DFT results

Q: What does rev-vdW-DF2 give for CH3C(C)CHC(C)CH3 adsorbed on N-precovered Ru(0001) with 3.9 N atoms per nm² (1.02 nm² surface supercell) (remark: the layer rearranges into a higher form than its reference, and a lower one may exist; the search may have missed a lower arrangement of the layer)?
A: The shortest adsorbate-to-substrate C–Ru bond distance is 1.97 angstrom and the d_max(C-C) within the adsorbate is 1.51 angstrom.